Computed values

crystal	symmetry	method	result
ScSb3Te6	No. 166	r2SCAN+rVV10	volume 32.4 Å³ per atom
Au2SiO3	No. 63	HSE06	calculated least direct gap 2.25 eV; calculated band gap with spin-orbit coupling 1.72 eV